Calculated properties

Q: What does r²SCAN + T-matrix and Boltzmann transport give for a C substitutional on Al (C(Al)) in cubic aluminum antimonide (charge state -1, free-carrier scattering neglected) (remark: this method missed its lab check on dopants that give free carriers; the defect's scattering is probably a little low)?
A: The threshold defect concentration (10% decrease in lattice thermal conductivity κ_lat, 300 K) is 9e+18 per cm³ and the threshold defect concentration (50% decrease in lattice thermal conductivity κ_lat, 300 K) is 1e+20 per cm³.

Q: What does HSE06 (partly with r²SCAN force constants) + T-matrix and Boltzmann transport give for C on Se's site in zinc-blende ZnSe (F-43m) (charge -2, no free-carrier scattering) (remark: the same calculation in r2SCAN missed its lab check on dopants that give free carriers; the defect's scattering is probably a little low)?
A: The threshold defect concentration (10% decrease in lattice thermal conductivity κ_lat, 300 K) is 2.6e+19 per cm³ and the threshold defect concentration (50% decrease in lattice thermal conductivity κ_lat, 300 K) is 5e+20 per cm³.

Q: What does r²SCAN + T-matrix and Boltzmann transport give for Fe on Si's site in 4H-SiC (P63mc) (4H polytype, hexagonal (h) Si site, charge +2, 2 unpaired electrons, no free-carrier scattering, averaged over directions) (remark: this method missed its lab check on dopants that give free carriers; the defect's scattering is probably a little low; leaves out scattering by the defect's spin or reorientation)?
A: The threshold defect concentration (10% decrease in lattice thermal conductivity κ_lat, 300 K) is 6.7e+18 per cm³ and the threshold defect concentration (50% decrease in lattice thermal conductivity κ_lat, 300 K) is 1.3e+20 per cm³.

Task: estimate the r²SCAN + T-matrix and Boltzmann transport result for a Pt substitutional on Zn (Pt(Zn)) in B4 zinc oxide (charge state -1, 1 unpaired electron, off-centre Pt, no phonon scattering by free carriers, averaged over crystal directions) (remark: this method missed its lab check on dopants that give free carriers; the defect's scattering is probably a little low; leaves out scattering by the defect's spin or reorientation).
Answer: threshold defect concentration (10% decrease in lattice thermal conductivity κ_lat, 300 K) 4e+18 per cm³ and threshold defect concentration (50% decrease in lattice thermal conductivity κ_lat, 300 K) 6.2e+19 per cm³

Q: What does PBEsol (partly with r²SCAN force constants) + T-matrix and Boltzmann transport give for Co in an interstitial position (Coᵢ) in cubic boron arsenide (charge state +1, 2 unpaired electrons, free-carrier scattering neglected) (remark: the same calculation in r2SCAN missed its lab check on dopants that give free carriers; leaves out scattering by the defect's spin or reorientation; from a small supercell, whose images affect the defect strongly)?
A: The threshold defect concentration (10% decrease in lattice thermal conductivity κ_lat, 300 K) is 5.1e+17 per cm³ and the threshold defect concentration (50% decrease in lattice thermal conductivity κ_lat, 300 K) is 5.6e+18 per cm³.

Task: estimate the r²SCAN + T-matrix and Boltzmann transport result for Be on Ga's site in ZnInGaO4 (R3m) (ordered model, charge +1, no free-carrier scattering, averaged over directions) (remark: this method missed its lab check on dopants that give free carriers; the defect's scattering is probably a little low; the real, disordered material conducts heat much less well).
Answer: threshold defect concentration (10% decrease in lattice thermal conductivity κ_lat, 300 K) 2.3e+19 per cm³ and threshold defect concentration (50% decrease in lattice thermal conductivity κ_lat, 300 K) 5.9e+20 per cm³

Q: What does r²SCAN + T-matrix and Boltzmann transport give for Pt in an interstitial position (Ptᵢ) in zinc-blende Ge₀.₅Si₀.₅ (F-43m, #216) (ordered cell, neutral defect) (remark: this method missed its lab check; may not be converged in the phonon mesh; the real, disordered material conducts heat much less well; rough, as an atom is too loosely held to be harmonic)?
A: The threshold defect concentration (10% decrease in lattice thermal conductivity κ_lat, 300 K) is 5.5e+17 per cm³ and the threshold defect concentration (50% decrease in lattice thermal conductivity κ_lat, 300 K) is 1.5e+19 per cm³.